We ran r2SCAN on substitutional W on the Si sublattice paired with a single Si vacancy in tetragonal WSi2 (I4/mmm, no. 139) (remark: not checked against measurements; a lower path may exist; uses lower magnetic states in which it wasn't relaxed) and found that its pressure derivative of the migration enthalpy, ∂Hm/∂p, for hops along c is 4.6 Å³, its ν* (Vineyard), ∥ c is 30 THz and its modulus of the saddle-point imaginary phonon frequency for c-axis migration is 2.6 THz. When Si_i in tetragonal MoSi2 (I4/mmm, no. 139) is calculated with r2SCAN (remark: not checked against measurements), the in-plane migration volume ΔVm (basal plane) is 1.2 Å³, the in-plane attempt frequency ν* (Vineyard), basal plane is 2.2 THz and the absolute value of the imaginary vibrational frequency at the transition state for diffusion within the basal plane is 2.7 THz. We ran r2SCAN on interstitial Al in ScAl (Pm-3m) (remark: not checked against measurements) and found that its activation volume for migration is -1.4 Å³ and its ν0 (Vineyard) is 27 THz.